At the DFT (r2SCAN) level, the (100) surface of Pt2BaAs2 (I4/mmm, #139) (4.5 Å thick layer) shows a density of states within about 0.2 eV of the Fermi energy of 0.850 states/eV per atom.

At the DFT (LDA) level, the (110) surface of RhRuZr4 (P4/mmm, #123) (9.3 Å thick layer) shows a density of states within about 0.2 eV of the Fermi energy of 0.982 states/eV per atom.

At the HISS level, Al2Ga2Co3 (R-3m, #166) shows a density of states within about 0.2 eV of the Fermi energy of 0.477 states/eV per atom.

At the DFT-PBEsol level, Zn2SrGe2 (P4/nmm, #129) shows a density of states within about 0.2 eV of the Fermi energy of 0.244 states/eV per atom.

According to DFT-PBEsol, the (010) surface of ordered Hf0.5Ti0.5N (Pmmn, #59) (4.4 Å thick layer) has a density of states within about 0.2 eV of the Fermi energy of 0.438 states/eV per atom.

At the hybrid DFT (HSE06) level, the (10-10) surface of Ag5Se (P-62m, #189) (13.1 Å thick layer) (remark: doubtful) shows a density of states within about 0.2 eV of the Fermi energy of 0.252 states/eV per atom.

At the DFT-PBEsol level, IrRu3 (P-6m2, #187) shows a density of states within about 0.2 eV of the Fermi energy of 0.749 states/eV per atom and an avg. Fermi velocity vF of 6.176 10⁵ m/s.

According to rMS-RPBEl, the (100) surface of TiB (Cmcm) (9.8 Å film) has a density of states within about 0.2 eV of the Fermi energy of 0.480 states/eV per atom.

At the vdW-DF3-opt1 level, the (100) surface of Nb5W4 (I4/mmm) (9.7 Å film) (remark: doubtful) shows a density of states within about 0.2 eV of the Fermi energy of 1.021 states/eV per atom.

At the DFT-PBEsol level, the (110) surface of HfTiCu (I4mm) (10.7 Å film) shows a density of states within about 0.2 eV of the Fermi energy of 1.098 states/eV per atom.

At the hybrid DFT (HSE06) level, the (100) surface of PdTa3 (Cmmm, #65) (10.3 Å thick layer) shows a density of states within about 0.2 eV of the Fermi energy of 0.737 states/eV per atom.

According to r²SCAN+SOC, CuSn2 (Fm-3m) (remark: doubtful) has a density of states within about 0.2 eV of the Fermi energy of 0.470 states/eV per atom and an avg. Fermi velocity vF of 10.81 10⁵ m/s.

According to DFT (r2SCAN), the (11-20) surface of Cu2NiCo (P-6m2, #187) (7.4 Å thick layer) has a density of states within about 0.2 eV of the Fermi energy of 0.672 states/eV per atom, a spin polarization around the Fermi energy of -48.95 % and a maximum site-projected spin moment of 2.088 μB.

According to DFT-PBEsol, the (111) surface of Sn2Sc6O (Fm-3m, #225) (10.2 Å thick layer) has a density of states within about 0.2 eV of the Fermi energy of 1.273 states/eV per atom.

According to DFT (r2SCAN), the (10-10) surface of La6RhCo2 (P-31m) (12.1 Å film) has a density of states within about 0.2 eV of the Fermi energy of 1.056 states/eV per atom.

At the N12 level, PtTa (Cmcm, #63) shows a density of states within about 0.2 eV of the Fermi energy of 0.906 states/eV per atom and an avg. Fermi velocity vF of 3.108 10⁵ m/s.

According to r²SCAN+rVV10, the (11-20) surface of Ru2CoNi2Al3 (R3m) (4.1 Å film) has a density of states within about 0.2 eV of the Fermi energy of 0.563 states/eV per atom, a spin polarization around the Fermi energy of -22.24 % and a maximum site-projected spin moment of 2.140 μB.

At the DFT (r2SCAN) level, the (100) surface of NiCoRu (I4mm, #107) (10.2 Å thick layer) shows a density of states within about 0.2 eV of the Fermi energy of 0.969 states/eV per atom, a spin polarization around the Fermi energy of -23.52 % and a maximum site-projected spin moment of 2.118 μB.

According to r²SCAN+D3(BJ), the (001) surface of In4Ag5 (P-1, #2) (8.8 Å thick layer) has a density of states within about 0.2 eV of the Fermi energy of 0.398 states/eV per atom.

According to AM05, the (10-10) surface of Zr2Si (P-62m, #189) (12.7 Å thick layer) has a density of states within about 0.2 eV of the Fermi energy of 0.919 states/eV per atom.

According to r²SCAN+rVV10, Sn2AuSb (R3m, #160) has a density of states within about 0.2 eV of the Fermi energy of 0.477 states/eV per atom and an avg. Fermi velocity vF of 8.898 10⁵ m/s.

At the DFT (r2SCAN) level, the (110) surface of Zn2CuTi3 (P4/mmm, #123) (3.9 Å thick layer) shows a density of states within about 0.2 eV of the Fermi energy of 1.836 states/eV per atom.

At the BEEF-vdW level, the (100) surface of SnInCu2Pd2 (I4mm, #107) (7.5 Å thick layer) shows a density of states within about 0.2 eV of the Fermi energy of 0.422 states/eV per atom.

At the DFT-PBEsol level, a (010)-cut slab of Co6TaTi5 (slab thickness ca. 12 Å, Miller indices {110} in the underlying cubic lattice, Ni substitution at the outermost Co positions) shows a density of states within about 0.2 eV of the Fermi energy of 1.239 states/eV per atom and a spin polarization around the Fermi energy of -0.36 %.

According to DFT-PBEsol, the (100) surface of Sn6AgAu2Pd3 (C2/m, #12) (13.2 Å thick layer) (remark: doubtful) has a density of states within about 0.2 eV of the Fermi energy of 0.368 states/eV per atom.

At the hybrid DFT (HSE06) level, Hf5CN4 (C2/m, #12) shows a density of states within about 0.2 eV of the Fermi energy of 0.229 states/eV per atom.

According to SG4, a (100)-cut slab of GaInAu3Sb (thickness ≈ 8 Å, indices referred to the ordered cell) has a density of states within about 0.2 eV of the Fermi energy of 0.462 states/eV per atom.

At the DFT (LDA) level, the (11-20) surface of MgScS2 (R-3m) (9.0 Å film) shows a density of states within about 0.2 eV of the Fermi energy of 0.597 states/eV per atom.

At the HSEsol level, LaO (I-43m, #217) shows a density of states within about 0.2 eV of the Fermi energy of 0.514 states/eV per atom.

According to HISS+SOC, the (100) surface of MgY2Cu2 (P4/mbm) (3.8 Å film) (remark: doubtful) has a density of states within about 0.2 eV of the Fermi energy of 0.608 states/eV per atom.

At the DFT (r2SCAN) level, the (0001) surface of Mg3Ba (P63/mmc, #194) (8.0 Å thick layer) shows a density of states within about 0.2 eV of the Fermi energy of 0.893 states/eV per atom.

According to DFT (r2SCAN), the (110) surface of Hf3GaN (Cmcm) (6.4 Å film) has a density of states within about 0.2 eV of the Fermi energy of 0.807 states/eV per atom.